Computed values

## Pb5SSe3Te (Cm), (010) face, 4.3 Å film
DFT (LDA) results
remark: doubtful: it includes the strain energy of another functional's geometry
E_surf: 0.33 J/m^2

## Ag2InSe2S (Cc), (010) face, 6.2 Å film
PET-OMat-S (machine-learned potential) results
E_surf: 0.33 J/m^2

## NaAcPb2S4 (I4/mmm), (100) surface, 8.9 Å film
PET-OMat-S (machine-learned potential) results
E_surf: 0.31 J/m^2

## Pu2Ni2In (P4/mbm), (100) face, 10.6 Å film
HSEsol results
remark: not the ground state; doubtful: it includes the strain energy of another functional's geometry
E_surf: 1.35 J/m^2

## TiTaNb2N4 (P4mm), (110) face, 8.6 Å film
DFT-r2SCAN results
E_surf: 1.36 J/m^2

## LiZrPtGa (F-43m), (110) face, 6.7 Å film
BEEF-vdW results
remark: doubtful: it includes the strain energy of another functional's geometry
E_surf: 1.63 J/m^2

## V3Ga2 (P4/mbm), (100) surface, 6.5 Å film
DFT-PBEsol results
E_surf: 2.62 J/m^2

## La3Fe2N3P2 (I4/mmm), (100) face, 5.6 Å film
PET-OMat-S (machine-learned potential) results
remark: doubtful: the cells may differ in a second way, such as a distortion that only some of them made, so their differences needn't come from the stated change
E_surf: 1.63 J/m^2

## Mg2Ir2Al (Immm), (010) face, 8.3 Å film
DFT-r2SCAN results
E_surf: 2.33 J/m^2

## MgCdZn2Te4 (R3m), (11-20) face, 4.4 Å film
DFT-HSE06 results
E_surf: 0.21 J/m^2

## Cr4Ni (Fmmm), (010) face, 5.8 Å film
MEAM (force field) results
E_surf: 2.15 J/m^2

## Pd5Se4 (P21/c), (010) surface, 9.2 Å film
DFT-HSE06 results
remark: doubtful: it includes the strain energy of another functional's geometry
E_surf: 0.80 J/m^2

## Cs2LuAgF6 (Fm-3m), (110) surface, 9.7 Å film
WC results
remark: doubtful: it includes the strain energy of another functional's geometry
E_surf: 0.32 J/m^2

## V3Se4 (C2/m), (110) face, 6.4 Å film
DFT-r2SCAN results
remark: not the ground state
E_surf: 0.76 J/m^2

## Zr3VIn2C2 (P3m1), (11-20) face, 6.5 Å film
DFT (LDA) results
remark: doubtful: it includes the strain energy of another functional's geometry
E_surf: 2.15 J/m^2

## Sn4SbAs2 (I-42m), (101) face, 5.2 Å film
DFT-r2SCAN results
E_surf: 0.49 J/m^2

## DyIr2Si2 (I4/mmm), (100) face, 8.1 Å film
DFT-PBEsol results
E_surf: 2.36 J/m^2

## MgCd2Hg2S5 (Imm2), (100) face, 4.1 Å film
DFT-PBEsol results
E_surf: 0.32 J/m^2

## RaPo (Fm-3m), (001) surface, 14.6 Å film
WC results
remark: doubtful: it includes the strain energy of another functional's geometry
E_surf: 0.25 J/m^2

## KTlCl2 (R3m), (11-20) surface, 10.8 Å film
r2SCAN+SOC results
remark: doubtful: it includes the strain energy of another functional's geometry
E_surf: 0.19 J/m^2

## TiVMoPt (F-43m), (110) face, 4.3 Å film
DFT-r2SCAN results
E_surf: 2.31 J/m^2

## Au4In2Sb (R-3m), (10-11) face, 12.5 Å film
DFT-r2SCAN results
E_surf: 0.51 J/m^2

## Pd3Au3Ag (P63/m), (10-10) face, 12.9 Å film
DFT-PBEsol results
E_surf: 1.48 J/m^2

## NiGeO3 (R-3), (11-20) face, 4.9 Å film
rigid-ion Morse (force field) results
E_surf: 1.84 J/m^2

## Nb2S (C2/m), (100) face, 6.8 Å film
DFT-PBEsol results
E_surf: 1.19 J/m^2

## SrNbIr (P4/nmm), (100) surface, 4.5 Å film
MS-PBEl results
remark: doubtful: it includes the strain energy of another functional's geometry
E_surf: 1.23 J/m^2

## Pb2HgS3 (C2/m), (100) surface, 12.0 Å film
LAK results
remark: doubtful: it includes the strain energy of another functional's geometry
E_surf: 0.29 J/m^2

## CsRbSb2S4 (C2), (100) face, 15.8 Å film
HSEsol results
remark: doubtful: it includes the strain energy of another functional's geometry
E_surf: 0.17 J/m^2

## BaIr2PdGa4 (R-3m), (11-20) face, 6.4 Å film
DFT-PBEsol results
E_surf: 1.19 J/m^2

## ScAuSnS2Se (Cmcm), (010) face, 7.0 Å film
DFT-HSE06 results
E_surf: 0.15 J/m^2

## V5RhPt4 (P4/mmm), (110) face, 7.6 Å film
DFT-HSE06 results
remark: doubtful: it includes the strain energy of another functional's geometry
E_surf: 2.90 J/m^2

## Cs2TaBr6 (Fm-3m), (110) face, 3.8 Å film
DFT-PBEsol results
E_surf: 0.12 J/m^2